First-principles data

monoclinic HfO2 [P21/c], Nb on Hf's site next to a vacancy of O, on the O site with 4 Hf neighbours at a mean 2.20 Å, net spin 0 μB at charge +1 and 1 μB at charge 0 by HSE06 (remark: such barriers missed their lab check, and real ones can be far lower) → classical barrier to electron trapping by the defect in charge state +1, from configuration-coordinate curves 0.33 eV, electron capture barrier from Marcus theory (initial charge state +1) 0.30 eV